DFT results

Task: estimate the DFT-PBE result for CdAl2Se4 (Fd-3m).
Answer: lowest optical phonon at the zone centre (negative if imaginary) 71.50 cm⁻¹ and birefringence (extraordinary less ordinary index) 0.000

Task: estimate the DFT (LDA) result for SnCdAu3 (P3m1, #156).
Answer: lowest optical phonon at the zone centre (negative if imaginary) 63.48 cm⁻¹

Q: What does revPBE+D3(BJ) give for selenium (P3121, #152) (+2.4% (0001) biaxial strain, out-of-plane dimension fixed)?
A: The lowest optical phonon at the zone centre (negative if imaginary) is 126.8 cm⁻¹.

Q: What does DFT-PBE give for PtTiSi (F-43m, #216) (-2.4% (001) biaxial strain, out-of-plane dimension fixed)?
A: The lowest optical phonon at the zone centre (negative if imaginary) is 270.4 cm⁻¹, the mean electronic relative permittivity is 17.73 and the long-wavelength refractive index (mean over directions) is 4.210.

Task: estimate the DFT-PBE result for ZnHgSeTe (R3m, #160) (-3% strain along [0001], no Poisson relaxation).
Answer: lowest optical phonon at the zone centre (negative if imaginary) 28.41 cm⁻¹

Q: What does DFT (r2SCAN) give for tetragonal silicon disulfide (uniaxial [100] strain of -1.5%)?
A: The lowest optical phonon at the zone centre (negative if imaginary) is 124.7 cm⁻¹.

Q: What does GFN1-xTB (tight binding) give for lonsdaleite silicon?
A: The lowest optical phonon at the zone centre (negative if imaginary) is 90.48 cm⁻¹.

Q: What does DFT (r2SCAN) give for ZnMg2O3 (P-3m1, #164) (uniaxial [0001] strain of -1.6%)?
A: The lowest optical phonon at the zone centre (negative if imaginary) is 149.4 cm⁻¹, the mean electronic relative permittivity is 3.447, the long-wavelength refractive index (mean over directions) is 1.857 and the birefringence (extraordinary less ordinary index) is -0.028.

Q: What does PET-OMAD-S (machine-learned potential) give for CdMg2PAs (P3m1, #156)?
A: The lowest optical phonon at the zone centre (negative if imaginary) is 107.1 cm⁻¹.

Q: What does DFT-PBE give for anatase-type zirconium dioxide?
A: The lowest optical phonon at the zone centre (negative if imaginary) is 132.8 cm⁻¹, the mean electronic relative permittivity is 4.438, the long-wavelength refractive index (mean over directions) is 2.107 and the birefringence (extraordinary less ordinary index) is -0.048.
In experiments on ZrO2 (baddeleyite, P21/c), the size of the birefringence is 0.07 (single crystal, at 589 nm). In experiments on ZrO2 (phase not stated), the electronic permittivity is 4.8 (refractive index squared) and the refractive index is 2.2 (average index).

Q: What does SevenNet-l3i5 (machine-learned potential) give for Cd5Ag5Sr2 (P-6m2, #187)?
A: The lowest optical phonon at the zone centre (negative if imaginary) is 33.04 cm⁻¹.

Q: What does PET-OMat-S (machine-learned potential) give for pyrite-type stannic oxide (Pa-3, #205)?
A: The lowest optical phonon at the zone centre (negative if imaginary) is 101.2 cm⁻¹.

Task: estimate the DFT-PBEsol result for cesium magnesium tribromide (P63/mmc, #194) (at the lattice parameters of CsCdBr3).
Answer: lowest optical phonon at the zone centre (negative if imaginary) 11.53 cm⁻¹, mean electronic relative permittivity 3.101, long-wavelength refractive index (mean over directions) 1.761 and birefringence (extraordinary less ordinary index) 0.020

Q: What does PET-MAD-S 1.6 (machine-learned potential) give for TaMo5 (P2/m)?
A: The lowest optical phonon at the zone centre (negative if imaginary) is 103.1 cm⁻¹.

Q: What does MACE-MPA-0 (machine-learned potential) give for NaCl-type hafnium monocarbide (+3% (110) biaxial strain, out-of-plane dimension fixed)?
A: The lowest optical phonon at the zone centre (negative if imaginary) is 294.9 cm⁻¹.

Q: What does DFT-PBEsol give for Mg5Zn2O7 (C2/m) (+4.5% uniaxial strain along [010], other dimensions held)?
A: The lowest optical phonon at the zone centre (negative if imaginary) is 132.1 cm⁻¹, the mean electronic relative permittivity is 3.849 and the long-wavelength refractive index (mean over directions) is 1.962.

Task: estimate the r²SCAN+D3(BJ)-ATM result for ordered In0.5Ga0.5S (P-6m2, #187).
Answer: lowest optical phonon at the zone centre (negative if imaginary) 20.29 cm⁻¹

Task: estimate the PET-MAD-S 1.6 (machine-learned potential) result for a sheet of WTe2.
Answer: lowest optical phonon at the zone centre (negative if imaginary) 110.0 cm⁻¹

Task: estimate the DFT-PBEsol result for Nb2S5 (Pmmn).
Answer: lowest optical phonon at the zone centre (negative if imaginary) -46.65 cm⁻¹

Q: What does MACE-MPA-0 (machine-learned potential) give for PdPtFeMn (Pmmm, #47) (remark: not the ground state)?
A: The lowest optical phonon at the zone centre (negative if imaginary) is 105.9 cm⁻¹.

Task: estimate the PET-MAD-S 1.6 (machine-learned potential) result for ZrSrN2 (R-3m, #166) (biaxial ε_∥ = -2.4%, (0001) plane).
Answer: lowest optical phonon at the zone centre (negative if imaginary) 117.4 cm⁻¹

Task: estimate the PET-OMat-S (machine-learned potential) result for Mn2BiSbO6 (Cm, #8).
Answer: lowest optical phonon at the zone centre (negative if imaginary) 41.26 cm⁻¹

Q: What does MACE-MPA-0+D3(BJ) (machine-learned potential) give for Cd2HgS3 (Imm2)?
A: The lowest optical phonon at the zone centre (negative if imaginary) is 29.22 cm⁻¹.

Q: What does MACE-MPA-0 (machine-learned potential) give for Hf3Zr5N8 (P3m1)?
A: The lowest optical phonon at the zone centre (negative if imaginary) is 51.18 cm⁻¹.

Q: What does DFT (r2SCAN) give for ordered Sn0.5Ge0.5O2 (Cmmm, #65)?
A: The lowest optical phonon at the zone centre (negative if imaginary) is 133.0 cm⁻¹.

Q: What does PET-OMAD-S (machine-learned potential) give for Cd5Be3Te8 (Cm)?
A: The lowest optical phonon at the zone centre (negative if imaginary) is 22.20 cm⁻¹.

Task: estimate the DFT-PBE result for SnInAg (F-43m, #216).
Answer: lowest optical phonon at the zone centre (negative if imaginary) 63.48 cm⁻¹

Q: What does PET-OMat-S (machine-learned potential) give for FeNiOS (R3m, #160) (remark: doubtful: it relaxed to a cell whose proportions differ from the given one's by over 8%)?
A: The lowest optical phonon at the zone centre (negative if imaginary) is -25.98 cm⁻¹.

Q: What does DFT-PBEsol give for ordered ZnS0.5Te0.5 (R3m, #160) (uniaxial [0001] strain of +0.75%)?
A: The lowest optical phonon at the zone centre (negative if imaginary) is 54.26 cm⁻¹.

Q: What does PET-OMAD-S (machine-learned potential) give for Ga2InP2Sb (P3m1, #156)?
A: The lowest optical phonon at the zone centre (negative if imaginary) is 47.38 cm⁻¹.

Q: What does MACE-MPA-0 (machine-learned potential) give for GaHg2AgY4 (R-3m, #166)?
A: The lowest optical phonon at the zone centre (negative if imaginary) is 44.25 cm⁻¹.

Q: What does rSCAN give for a 2D sheet of carbon (uniaxial strain of -1% in the sheet plane, transverse to the shortest primitive vector)?
A: The lowest optical phonon at the zone centre (negative if imaginary) is 897.6 cm⁻¹.